PBEsol on HSE06 geometries run on 4H-SiC (space group P63mc), Ti on Si's site next to interstitial H, 4H polytype, charge 0, spin 1/2, on the quasi-cubic site of Si, about Cs symmetry (remark: this charge is never the stable one) finished: spin population summed over all C atoms = 0.16 electrons, spin population summed over all H atoms = 0.05 electrons, spin population summed over all Si atoms = 0.17 electrons, spin population summed over all Ti atoms = 0.62 electrons